First-principles data

Q: What does PBE give for HfNi2O6Ti in R3, No. 146?
A: The ρ_calc is 6.725 g/cm3, the avg. NN distance rNN is 1.978 angstrom, the lattice parameter along the a axis is 5.204 angstrom, the c is 13.89 angstrom, the mean bond length at the Ti site for 6-fold coordination is 2.008 angstrom and the mean bond length at the Hf site for 6-fold coordination is 2.109 angstrom.

Task: estimate the PBE result for Al6AsP2Sb3 in Cm, No. 8.
Answer: HV (empirical estimate) 5.260 GPa, longitudinal wave velocity of the polycrystalline aggregate 5.447 km s⁻¹, S-wave velocity of the polycrystalline material 3.122 km s⁻¹ and Debye characteristic temperature from elastic data 349.9 K